Calculations on the band of the bend of OH bonded to Si (the 2nd highest in wavenumber of 3 such; 2 modes per cell) at the reacting site after the step Si-O-H* + HfCl4 → Si-O-HfCl3* + HCl (earlier: SiCl4 binds at O-H and loses Cl as HCl, then H2O replaces the grafted group's Cl with OH, releasing HCl (three times)) on α-cristobalite SiO2(101) with 4.9 single silanols per nm² (1.6 nm² cell) with rev-vdW-DF2 (remark: not checked against measurements; the product may have lower forms) yield an IR intensity per cell with the field normal to the surface of 89 km/mol.